Calculated properties

Within r2SCAN, the (10-11) surface of V2WMo2 (R-3m) (10.8 Å film) is found to have a work function Φ of 3.57 eV. Within vdW-DF-cx, the (100) surface of Hf2Au2In (P42/mnm) (11.2 Å film) is found to have a work function Φ of 3.99 eV. A (100) thin film of Zn-In compound Zn2In3 (thickness ~11 Å, Al replacing the outermost In atoms) was studied in r2SCAN, where its work function Φ equals 4.35 eV. Ti4SiC2Sb (11-20) (P-6m2) (thickness t = 4.7 Å) was studied in PBEsol, where its work function Φ equals 3.80 eV. The (10-11) surface of TiAg2 (P6/mmm) (6.7 Å film) was studied in OFR2, where its work function Φ equals 4.36 eV. Within v2-sregTM, the (10-10) face of TaWGe (tantalum tungsten germanide) (P-62m) (thickness t = 12.2 Å) is found to have a work function Φ of 4.65 eV. Within SCAN+rVV10, the (100) face of Ta-Au compound TaAu5 (C2/m) (thickness t = 11.9 Å) is found to have a work function Φ of 4.73 eV. Within HISS+SOC, the (110) face of Ga-Sn-Bi compound GaSnBi (I4mm) (thickness t = 12.2 Å) is found to have a work function Φ of 4.11 eV. Within r2SCAN+SOC, the (110) surface of MnPd3Al4 (P4/mmm) (4.2 Å film) is found to have a work function Φ of 4.75 eV. The (001) face of YWN2 (yttrium tungsten nitride) (Pnma) (thickness t = 15.6 Å) was studied in rev-vdW-DF2, where its work function Φ equals 4.56 eV. Within MGGAC, the (11-20) face of HfTiV2N4 (hafnium titanium vanadium nitride) (R3m) (thickness t = 7.5 Å) is found to have a work function Φ of 3.39 eV. The (311) surface of L12 Pt3Ag (Pm-3m) (3.6 Å film) was studied in optB88-vdW, where its work function Φ equals 5.06 eV. The (10-11) face of Mo-Cr compound Mo6Cr7 (R-3m) (thickness t = 12.3 Å) was studied in HSE06, where its work function Φ equals 4.30 eV. Within HSE06, the (010) face of Mn-Ir-Ni compound MnIr2Ni6 (P-1) (thickness t = 8.5 Å) (remark: not the ground state) is found to have a work function Φ of 4.49 eV. Within PBEsol, the (010) face of CaCu2GaGe (calcium copper gallium germanide) (Imm2) (thickness t = 12.2 Å) is found to have a work function Φ of 3.76 eV. Within HSE06, the (100) face of Sc2MnGe2 (scandium manganese germanide) (P4/mbm) (thickness t = 6.5 Å) (remark: not the ground state) is found to have a work function Φ of 3.31 eV. HfGeSe (100) (P4/nmm) (thickness t = 14.7 Å) was studied in TASK, where its work function Φ equals 4.06 eV. Within HSE06, the (11-20) surface of Co2PtNiCu4 (P3m1) (6.4 Å film) is found to have a work function Φ of 4.40 eV. The (101) surface of Y5Ru4Ni (P4/mmm) (13.2 Å film) was studied in PBEsol, where its work function Φ equals 3.29 eV. The (110) face of Mo-Ir-Co compound Mo2IrCo (P4/mmm) (thickness t = 7.6 Å) was studied in MS0, where its work function Φ equals 4.59 eV. The (11-20) face of Ni-Cu-Al compound Ni2Cu2Al3 (R3m) (thickness t = 6.7 Å) was studied in HSE06, where its work function Φ equals 4.25 eV. The (10-10) face of Pt-Cu compound Pt3Cu2 (P-3m1) (thickness t = 9.4 Å) was studied in r2SCAN+SOC, where its work function Φ equals 5.07 eV. RhYPO (100) (P4/nmm) (thickness t = 3.9 Å) was studied in LDA, where its work function Φ equals 4.70 eV. Within LDA, the (110) surface of AgCu4Zn5 (P4/mmm) (8.1 Å film) is found to have a work function Φ of 4.80 eV.